Hf3TiS5Se3, neutral Hf vacancy (V_Hf) (site 2 of 3) in a sheet, supercell of 36 atoms by HISS → theoretical widest gap near the Fermi level 1.689 eV, theoretical gap between filled and empty levels 1.689 eV
Hf-Fe-In compound Hf6FeIn2 (P-62m, No. 189), Pb dopant on an In site (Pb_In), 1-in-6 replacement by r²SCAN → density of states within about 0.4 eV of the Fermi level 0.926 states/eV per atom
Sr-Mg-Pt-Ga compound SrMg2PtGa, thin film exposing the (100) face, ~9 Å thick, outermost Ga replaced by In by HSE06 → theoretical band gap 0.0 eV
Ti3Si2Ge4 (C2) by vdW-DF-cx (remark: doubtful: it includes the strain energy of another functional's geometry) → energy of mixing from TiSi2 and TiGe2 in the P6222 structure 20.75 meV/atom
Sb2SeTe2 (C2/m, No. 12), two-dimensional structure, 1 ML by r2SCAN+D3(BJ) → electron affinity 4.5 eV
Hg2Zn2OF6 (Fd-3m, No. 227), neutral Zn vacancy (V_Zn), vs. pure elements, 44 atoms/cell by r²SCAN → defect formation energy 7.8 eV
La2YIn3Te6 (lanthanum yttrium indium telluride) (C2/m, No. 12) by r²SCAN → lattice constant a 7.905 Å, lattice constant b 13.68 Å, lattice constant c 8.486 Å
CePdAl3 (I4mm), (100) surface, 8.5 Å film by HSE06 → work function 4.1 eV
perovskite LuGaO3(001) surface, t_film = 10.3 Å by HSE06 → theoretical band gap 4.2 eV
CdAt2 (R-3m, No. 166), two-dimensional structure, number of layers: 2 by HSE06+D3 → mean distance to the nearest neighbour 3.087 Å, height between the outermost atoms 10.82 Å, mean spacing of the layers 7.249 Å
Cs2SnCl4Br2 (I4/mmm) by PBEsol → lowest optical phonon at the zone centre (negative if imaginary) 33.25 cm⁻¹
HfZr2SnO8 (hafnium zirconium tin oxide) (P-42m, No. 111) by GW (G0W0 from r2SCAN) → theoretical band gap 5.6 eV